formula, symmetry, case, theory, remark, result, experiment
In4Se5S3, Cm, Cm order with 33% unlike pairs, DD-RSH-CAM, -, theoretical smallest direct gap 1.152 eV, -
C8H22N2O20, "P-1, no. 2", at 3 GPa, rev-vdW-DF2, doubtful, hole effective mass (harmonic mean over directions) 2.685 m0, -
PuSi2 (plutonium disilicide), "P6/mmm, no. 191", -, MACE-MPA-0 (machine-learned potential), not the ground state, E_form -0.56 eV/atom, -
UAs2O6, "P-3m1, no. 164", -, HSE06, doubtful, conduction-band effective mass 1.04 m0, -
Sr3TiGeO7, "I4mm, no. 107", -, PBEsol, -, theoretical smallest direct gap 2.316 eV, -
TiMo3S6Te2, "P3m1, no. 156", "+1.6% biaxial strain in the (0001) plane, other dimensions held", HSE06+D3(BJ), -, theoretical band gap 0.00 eV, -
corundum-type indium oxide, "R-3c, no. 167", -, mBJ, -, theoretical band gap 3.20 eV, optical gap = 3.7 eV (corundum (α))
LuNiGa5, "P4/mmm, no. 123", +1.5% biaxial strain in the (001) plane, HSE12s, -, atomic volume 17.3 Å^3/atom, -